First-principles data

Crystal, Symmetry, System, experimental value, Theory, Remark, Result
HfTa2TiO8, P2/m, -, -, r2SCAN, -, mass per unit volume 8.411 g/cc; average nearest-neighbor distance 2.006 Å; cell parameter a 4.791 Å; b 3.098 Å; lattice parameter c 9.529 Å; angle β between the conventional lattice vectors a and c 90.78 deg
Zn2Cd2SSe2Te, Amm2, -, -, B1WC, -, calculated band gap 1.26 eV
Cu2GeTe3, "Cm, No. 8", Cm-ordered, -, MACE-MPA-0 (machine-learned potential), -, V/N 28.0 Å³/atom
Co3Mn2Ru2Ni, "P-4m2, No. 115", -, -, v2-sregTM, -, electronic density of states near the Fermi level (within about 0.2 eV) 1.077 states/eV per atom; electron spin polarization in an energy window around EF 36.58 %; maximum spin magnetic moment on a single atom 2.376 μ_B
Ir5CoAl4, "P4/mmm, No. 123", -, -, r2SCAN, "doubtful: the run may have ended in a false, metastable or unconverged electronic or spin state", net magnetization 0.29 μB per atom
MnCo2In, Fm-3m, -, -, r2SCAN, -, V/N 13.5 Å³/atom
HfSnTe4, "P-3m1, No. 164", P = 2 GPa, -, HSE06+D3(BJ), -, electronic density of states near the Fermi level (within about 0.4 eV) 0.197 states/eV per atom
FeAg3F7, "Cmmm, No. 65", -, -, SevenNet-0 (machine-learned potential), without LO-TO splitting, highest Γ-point phonon frequency 413 1/cm
CdSiCl6, "R-3, No. 148", -, -, PET-MAD-S 1.6 (machine-learned potential), -, formation energy -1.17 eV atom⁻¹
BaSrCa2Zn4Ge4, C2/m, on the lattice of BaSrCa2Zn4Sn4, -, LDA, doubtful: it relaxed to a cell whose proportions differ from the given one's by over 8%, electronic density of states near the Fermi level (within about 0.4 eV) 0.247 states/eV per atom
Hg2ZnSeTe2, "P3m1, No. 156", -, -, Stillinger-Weber (force field), -, elastic constant C44 16.73 GPa; ν_VRH 0.348; polycrystalline longitudinal elastic wave velocity vl 3.055 km/s; polycrystalline transverse sound velocity 1.476 km/s; Debye temperature from elastic constants 159.7 K
Cu4Sc4Se7S, "Imm2, No. 44", constrained to the Cu4In4Se7S lattice, -, HSE06, -, calculated band gap 2.19 eV
C4H7BrINTe2, "Cc, No. 9", -1% strain applied along the [001] axis, -, HSE06, -, calculated band gap 2.73 eV
coffinite (USiO4), -, -, -, PBEsol+U, -, net magnetization 0.33 μB per atom
Pb2Cd6S7Se, "P3m1, No. 156", -, -, r2SCAN0, -, onset energy of strong light absorption (abs. coeff. 10/μm) 3.576 eV; reflectance at 589 nm 16.52 %; refractive index n (λ = 589 nm) 2.369; 589 nm extinction coefficient 0.000; refractive index n (λ = 193 nm) 2.515; 193 nm extinction coefficient 1.433
C7H8S, "P21, No. 4", "biaxial ε∥ = +1.2%, (010) plane", -, r2SCAN+D3(BJ), -, calculated band gap 3.78 eV
Ir3Pt4Cu, "P4/mmm, No. 123", -, -, PBEsol, -, V/N 14.2 Å³/atom
As2SSe2, "C2/m, No. 12", -, "As2SSe2 (amorphous): optical gap = 1.62 eV (298 K, photon energy where absorption coefficient is about 8 cm-1, optical transmission)", LDA, -, calculated band gap 0.50 eV
CrNi5Cu2, I4/mmm, -, -, r2SCAN, -, polycrystalline transverse sound velocity 3.194 km/s; Debye temperature from elastic constants 478.2 K
V6CoSi7, "P4/mmm, No. 123", -, -, PBEsol, without LO-TO splitting, highest Γ-point phonon frequency 411 1/cm
La3In4Ge2, "C2/m, No. 12", "(001) in-plane biaxial strain of +3%, no out-of-plane cell relaxation", -, HSE06, -, electronic density of states near the Fermi level (within about 0.2 eV) 0.334 states/eV per atom; strain energy Es 23.26 meV atom⁻¹; mean in-plane stress (negative in compression) 4.095 GPa
BaSnHf2O6, "Fm-3m, No. 225", -, -, r2SCAN+rVV10, -, V/N 14.2 Å³/atom
GaFe, "Pm-3m, No. 221", -, -, PBEsol, -, bulk elastic modulus 201 GPa
MnTe, "P4/nmm, No. 129", -, "MnTe (NiAs type, P63/mmc): ordered moment = 5 μB (for Mn)", PBEsol+SOC, not the ground state, electronic density of states near the Fermi level (within about 0.2 eV) 0.903 states/eV per atom; maximum spin magnetic moment on a single atom 1.832 μ_B; maximum on-site orbital magnetic moment (absolute value) 0.034 μ_B
Co3NiAl2, Cm, +1.6% biaxial strain in the (100) plane, -, MACE-MPA-0 (machine-learned potential), -, V/N 11.7 Å³/atom
Ag2Cu3CoSn2, "Pm, No. 6", -, -, PBEsol, -, electronic density of states near the Fermi level (within about 0.2 eV) 0.519 states/eV per atom
Y4SeS4, "C2/m, No. 12", constrained to the Sc4SeS4 lattice, -, r2SCAN, -, average nearest-neighbor distance 2.596 Å; mean distance between the yttrium site and the 6 closest atoms 2.660 Å
Hf2NbGa, "Cmcm, No. 63", constrained to the Hf2NbAl lattice, -, PBEsol, -, electronic density of states near the Fermi level (within about 0.2 eV) 0.836 states/eV per atom; polycrystalline shear modulus in the Voigt-Reuss-Hill approximation 48.99 GPa; isotropic Young's modulus in the Voigt–Reuss–Hill (VRH) scheme 129.8 GPa; ν_VRH 0.325; polycrystalline longitudinal elastic wave velocity vl 4.054 km/s; polycrystalline transverse sound velocity 2.066 km/s
Ta2Pb, "I4/mmm, No. 139", -, -, r2SCAN, -, mass per unit volume 15.94 g/cc; average nearest-neighbor distance 2.911 Å; cell parameter a 3.578 Å; lattice parameter c 9.263 Å; mean distance between the lead site and the 10 closest atoms 3.010 Å
TaMoO5, "P4/nmm, No. 129", -, -, PBEsol, -, formation energy -2.37 eV atom⁻¹
AgSnBi, "P42/mmc, No. 131", -, -, SevenNet-0 (machine-learned potential), -, total energy with respect to the F-43m-ordered phase -2.794 meV atom⁻¹
TiTaFeNi, "F-43m, No. 216", -, -, PBEsol, -, net magnetization 0.05 μB per atom